Formula	Symmetry	Case	Method	Remark	Result	measured
c-BP	-	+1.5% (001) biaxial strain	GGA-PBE	-	lowest zone-center optical phonon frequency (negative if imaginary) 779.4 cm^-1; direction-averaged optical dielectric constant 9.182	unstrained BP (F-43m): electronic permittivity 7.8 (300 K)
triclinic holmium manganese indium selenide HoMn3InSe6	P1	-	GGA-PBE	-	average volume per atom 28 Å3/atom	-
rhombohedral Cd2PI	R3m	-0.5% (0001) biaxial strain	DFT-LDA	-	strain energy 0.497 meV atom⁻¹; ⟨σ∥⟩ (tension positive) -0.541 GPa	-
tetragonal ruthenium platinum nickel silicide Ru3PtNiSi5	P4mm	-	GGA-PBE	doubtful	N(E) within ~0.2 eV of EF 0.259 states/eV per atom	-